Computed values

Calculations on NiSi in Imma (on the lattice of NiAl) with hybrid DFT (HSE06) yield a density of states within about 0.2 eV of the Fermi level of 0.385 states/eV per atom and a mean Fermi velocity of 5.477 10⁵ m/s.
Calculations on ZrAu in P4/nmm with TM yield a density of states within about 0.2 eV of the Fermi level of 0.525 states/eV per atom and a mean Fermi velocity of 4.739 10⁵ m/s.
With DFT (r2SCAN), we obtain for TiAl3-type Pd3In in #139 (+1% equibiaxial strain in (110)) a density of states within about 0.2 eV of the Fermi level of 0.377 states/eV per atom, a mean Fermi velocity of 7.027 10⁵ m/s, an energy relative to the unstrained cell of 2.066 meV/atom and a mean in-plane stress, positive in tension of 2.024 GPa.
With DFT (PBEsol), we obtain for HfMo2N2 in #71 a density of states within about 0.2 eV of the Fermi level of 0.470 states/eV per atom, a Drude plasma energy (mean over directions) of 4.649 eV and a resistivity times mean free path, ρλ (mean over directions) of 10.70 10⁻¹⁶ Ω m².
Calculations on InAlAsBi in #59 with WC (remark: doubtful: the cells may differ in a second way, such as a distortion that only some of them made, so their differences needn't come from the stated change) yield a density of states within about 0.2 eV of the Fermi level of 0.337 states/eV per atom.
Calculations on TiW2CN2 in #156 with BEEF-vdW (remark: doubtful: the cells may be in different spin or electronic states, so their differences needn't come from the stated change) yield a density of states within about 0.2 eV of the Fermi level of 0.385 states/eV per atom.
Calculations on Mn3Co4Zn in R-3m with DFT (r2SCAN) yield a density of states within about 0.2 eV of the Fermi level of 0.891 states/eV per atom, a spin polarisation near the Fermi level of -0.99 % and a largest spin moment on one atom of 3.186 μB.
Calculations on LaYMn2Fe2P4 in #21 with DFT (r2SCAN) yield a density of states within about 0.2 eV of the Fermi level of 0.573 states/eV per atom.
With DFT (PBEsol), we obtain for CdBiP in #5 a density of states within about 0.2 eV of the Fermi level of 0.055 states/eV per atom, a shear modulus (Hill average) of 14.13 GPa, a Young's modulus (Hill average) of 36.97 GPa, a Poisson's ratio (Hill average) of 0.308, a longitudinal speed of sound in a polycrystal of 2.648 km/s and a transverse speed of sound in a polycrystal of 1.395 km/s.
Calculations on Al2In2PAs3 in #12 with LDA (VWN) yield a density of states within about 0.2 eV of the Fermi level of 0.432 states/eV per atom.
With hybrid DFT (HSE06), we obtain for rock-salt GaSb a density of states within about 0.2 eV of the Fermi level of 0.490 states/eV per atom and a mean Fermi velocity of 13.41 10⁵ m/s.
With SG4, we obtain for Ni2CuZn5 in #139 a density of states within about 0.2 eV of the Fermi level of 0.401 states/eV per atom.